DFT results

When Ba2LaTi3O8 [P4/mmm] is calculated with DFT-PBE, the DOS within ~0.4 eV of E_F is 0.345 states/eV per atom.
When antiperovskite ZnMn3C [Pm-3m] (spin polarisation off) is calculated with DFT-PBE, the DOS within ~0.4 eV of E_F is 1.607 states/eV per atom and the total energy relative to the ferromagnetically initialized calculation is 221.6 meV per Mn atom.
When V2TiNbO8 [Pm] is calculated with DFT-PBE, the DOS within ~0.4 eV of E_F is 0.361 states/eV per atom, the spin polarization P close to the Fermi level is 91.29 % and the maximum local spin moment is 1.428 Bohr magnetons.
We ran LDA+SOC on RuTa4S8 [P-3m1] (+3% equibiaxial strain in (0001), other strain components zero) and found that its DOS within ~0.4 eV of E_F is 0.484 states/eV per atom.